* Ag3AlSn2Sr6 (C2), +2% uniaxial deformation along [001], cell otherwise fixed: HSE06 hybrid DFT theoretical band gap Eg 0.00 eV
* F6PbRb2Zn (Fm-3m), P = 2.5 GPa: PET-MAD-S 1.6+D3(BJ) (machine-learned potential) volume 16.5 A^3/atom
* Mg3SSe2 (Immm): DD-RSH-CAM theoretical band gap Eg 3.16 eV
* ordered Mg0.4Cd0.2Zn0.4Te (R3m): PET-MAD-S 1.6 (machine-learned potential) volume 31.8 A^3/atom
* BiI2LuO2 (P4mm): r2SCAN+rVV10 formation energy from the elements -2.16 eV atom⁻¹
* ordered InP0.125As0.875 (R3m): AM05 theoretical band gap Eg 0.00 eV
* ZrIrCu (Cmcm): HSEsol+SOC theoretical band gap Eg 0.00 eV
* NaHgSbO4 (I-4): MACE-MPA-0 (machine-learned potential) (remark: doubtful: it relaxed to a cell whose proportions differ from the given one's by over 8%) formation energy from the elements -1.20 eV atom⁻¹
* AgGaHf (P-6m2): SevenNet-0 (machine-learned potential) Voigt–Reuss–Hill shear modulus 28.46 GPa, polycrystalline Young's modulus (Hill) 78.54 GPa, second-order elastic constant C11 159.5 GPa, second-order elastic constant C12 106.4 GPa, second-order elastic constant C13 86.28 GPa, second-order elastic constant C33 123.4 GPa
* Ba2Sb (I4/mmm), ε_[110] = -1.5%, uniaxial: GGA-PBEsol volume 40.6 A^3/atom
* CaHN (Pnma): PET-MAD-S 1.6 (machine-learned potential) Voigt–Reuss–Hill shear modulus 42.07 GPa, polycrystalline Young's modulus (Hill) 101.5 GPa, Poisson's ratio (Voigt–Reuss–Hill average) 0.206, longitudinal sound velocity vl (polycrystalline) 6.492 km s⁻¹, polycrystalline transverse sound velocity 3.950 km s⁻¹, elastic Debye temperature θD 578.8 K
* TiHfAu (P4/nmm): r2SCAN meta-GGA near-Fermi-level density of states (DOS, window half-width ≈ 0.2 eV) 0.944 states/eV per atom, Drude ħω_p (rms average over x, y and z) 3.759 eV, unscreened plasma energy in the basal plane 4.181 eV, ħω_p,c 2.725 eV, ρ0λ averaged over transport directions 12.46 10⁻¹⁶ Ω m², ρλ perpendicular to the c-axis 10.35 10⁻¹⁶ Ω m²